Computed values

| crystal | space group | method | result |
|---|---|---|---|
| CrWV2 | No. 71 | r²SCAN | unscreened plasma energy of the conduction electrons 6.44 eV; minimum unscreened plasma energy over polarizations 5.86 eV; lowest plasmon excitation energy 12.30 eV; percentage of solar radiation absorbed by an opaque slab 35 %; VLT (10 nm film) 15 %; spectral width of the hyperbolic regime 0.00 eV |
| Sr3LaTe4 | Cmmm | r2SCAN+rVV10 | unscreened plasma energy of the conduction electrons 2.79 eV; minimum unscreened plasma energy over polarizations 2.65 eV; lowest plasmon excitation energy 1.08 eV; threshold photon energy ħω_ib for interband absorption 0.75 eV; width Δ(ħω) of the transparency band above the plasmon 0.00 eV; percentage of solar radiation absorbed by an opaque slab 77 % |
| AlPd4La2Si3 | No. 115 | r²SCAN | unscreened plasma energy of the conduction electrons 4.20 eV; minimum unscreened plasma energy over polarizations 2.61 eV; lowest plasmon excitation energy 14.32 eV; −ε′/ε″ (633 nm) 0.14; percentage of solar radiation absorbed by an opaque slab 40 %; VLT (10 nm film) 35 % |
| Ir8Mg3B6 | No. 69 | r²SCAN | unscreened plasma energy of the conduction electrons 3.24 eV; minimum unscreened plasma energy over polarizations 2.88 eV; lowest plasmon excitation energy 23.70 eV; percentage of solar radiation absorbed by an opaque slab 49 %; VLT (10 nm film) 27 %; spectral width of the hyperbolic regime 0.00 eV |
| Cu15Pd2Y2 | No. 166 | r²SCAN | unscreened plasma energy of the conduction electrons 4.44 eV; minimum unscreened plasma energy over polarizations 4.23 eV; lowest plasmon excitation energy 7.74 eV; −ε′/ε″ (633 nm) 0.41; percentage of solar radiation absorbed by an opaque slab 29 %; VLT (10 nm film) 26 % |
| Pd17Ba2 | No. 166 | r²SCAN | unscreened plasma energy of the conduction electrons 2.43 eV; minimum unscreened plasma energy over polarizations 2.31 eV; lowest plasmon excitation energy 7.67 eV; −ε′/ε″ (633 nm) 0.44; percentage of solar radiation absorbed by an opaque slab 37 %; VLT (10 nm film) 28 % |
| In3Ag2RhMg3 | No. 189 | r²SCAN | unscreened plasma energy of the conduction electrons 5.16 eV; minimum unscreened plasma energy over polarizations 4.26 eV; lowest plasmon excitation energy 11.25 eV; −ε′/ε″ (633 nm) 0.35; percentage of solar radiation absorbed by an opaque slab 32 %; VLT (10 nm film) 21 % |
| La4BiSe2S | Imma | r2SCAN+rVV10 | unscreened plasma energy of the conduction electrons 2.80 eV; minimum unscreened plasma energy over polarizations 2.70 eV; lowest plasmon excitation energy 11.09 eV; percentage of solar radiation absorbed by an opaque slab 58 %; VLT (10 nm film) 60 %; spectral width of the hyperbolic regime 0.00 eV |